Calculations on the reaction O-Co(C5H5)* + N2H4 → O-Co(NHNH2)* + CpH (co-reactant's ligand exchange; following O-H* + CoCp2 → O-Co(C5H5)* + CpH; the grafted Co is bonded to one O and one OH of the surface) on hydroxylated α-cristobalite SiO₂(101) with 4.9 single silanols per nm² (surface cell area 1.63 nm²) with transition-state theory on HSE06-D3(BJ)//r²SCAN+rVV10 (remark: r2SCAN+rVV10 missed its lab check on barriers; a lower path may exist; a spin crossing wasn't calculated; the reference surface isn't in its lowest form; this method's largest rise lies between other states) yield a log10 of the rate coefficient in s⁻¹ for crossing the barrier out of the adsorbed state at 100 °C of -11.9, a log10 of the rate coefficient in s⁻¹ for crossing the barrier out of the adsorbed state at 200 °C of -6.7, a log10 of the rate coefficient in s⁻¹ for crossing the barrier out of the adsorbed state at 300 °C of -3.3 and a log10 of the rate coefficient in s⁻¹ for crossing the barrier out of the adsorbed state at 400 °C of -0.9.
Calculations on wurtzite ZnO with Ca on 50% of the cation sites (stress-free, one quasi-random Zn24Ca24O48 cell, single domain) with PBEsol (remark: not checked against measurements) yield an elastic modulus C11 of 139 GPa, an elastic modulus C12 of 102 GPa, an elastic modulus C13 of 80 GPa, an elastic modulus C33 of 85 GPa and an elastic modulus C44 of 43 GPa.
Calculations on a C atom (bonded to O and 2 C) of intact adsorbed hexafluoroacetylacetone (enol) on clean anatase-TiO₂(101) slab (θ = 0.86 nm⁻²) with HSE06 ΔSCF on r²SCAN+rVV10 geometries (remark: not checked against measurements; at best metastable, as a reacted form is lower) yield a chemical shift in C 1s binding energy against C bonded to O and 2 C in gaseous 1,1,1,5,5,5-hexafluoro-2,4-pentanedione (bonds of 1.23, 1.43 and 1.54 Å to heavy atoms) of -2.61 eV.
Calculations on an O atom (of a hydroxyl; neighbours Ga at 1.87 Å (which has 4 O), Zn at 2.06 Å (4 O), Ga at 2.32 Å (6 O); H at 0.979 Å; 0.98 Å from the defect) at an O vacancy holding two H (charge +2; as one H on metal and a hydroxyl; the missing O was bonded to 2 Ga and 1 Zn; nearest metals Ga at 1.7 Å, Zn at 2.0 Å, Ga at 2.5 Å, Zn at 2.9 Å and Ga at 3.1 Å) in a-GaZnO (Ga:Zn = 2:1) with r2SCAN (remark: not checked against measurements; a learned potential made the glass; includes a lasting rearrangement of the glass; without the cell's charged background, about 0.2 eV higher per unit of positive charge; with the core hole its sign may differ) yield an initial-state contribution to the O 1s binding energy shift from the average over O atoms in the defect-free film of 1.17 eV and an O 1s BE shift (initial state only, same atom, defective minus pristine) of 1.53 eV.